According to r2SCAN+D3(BJ)-ATM, Ba6ZrSe5O3 (Fmm2, No. 42) (remark: doubtful: it includes the strain energy of another functional's geometry) has an E_form of -2.47 eV atom⁻¹.

At the SOGGA level, La2ZnGa intermetallic (Pmm2, No. 25) shows an E_form of -0.43 eV atom⁻¹.

According to PBEsol, the barium cobalt silicide Ba2CoSi (R3m, No. 160) has an E_form of -0.22 eV atom⁻¹.

At the SG4 level, TiTaV2Ge2 (P4mm) shows an E_form of -0.58 eV atom⁻¹.

According to HSE06, Ba4Te3O (Pm-3m, No. 221) has an E_form of -1.84 eV atom⁻¹.

At the PBEsol level, ScPdAgZn (F-43m) shows an E_form of -0.50 eV atom⁻¹.

At the rSCAN level, the tantalum vanadium carbide TaVC2 (Pmmn, No. 59) (remark: doubtful: it includes the strain energy of another functional's geometry) shows an E_form of -0.64 eV atom⁻¹.

According to PET-OMat-S (machine-learned potential), GePb3C3Sn (Amm2, No. 38) has an E_form of 1.18 eV atom⁻¹.

At the LDA level, the cadmium tin telluride Cd4SnTe5 (I4/mmm, No. 139) shows an E_form of -0.26 eV atom⁻¹.

According to HSE06, MoSi2C3 (I-4m2, No. 119) (remark: doubtful: it includes the strain energy of another functional's geometry) has an E_form of 0.27 eV atom⁻¹.

According to LDA, Na3TaS2Se2 (Fmm2, No. 42) has an E_form of -1.06 eV atom⁻¹.

According to MACE-MPA-0 (machine-learned potential), the lead gallium aluminum telluride PbGaAlTe4 (P4/nbm, No. 125) has an E_form of -0.40 eV atom⁻¹.

According to HSE06, MgCdPt2In2 intermetallic (P-4m2, No. 115) has an E_form of -0.58 eV atom⁻¹.

At the rVV10 level, YTeI (Pmmn, No. 59) shows an E_form of -1.58 eV atom⁻¹.

At the revTPSS level, Mg2CdZnO4 (P4mm) (remark: doubtful: it includes the strain energy of another functional's geometry) shows an E_form of -1.91 eV atom⁻¹.

According to rSCAN, AuInSn2 (P4/mmm) (remark: doubtful: it includes the strain energy of another functional's geometry) has an E_form of 0.06 eV atom⁻¹.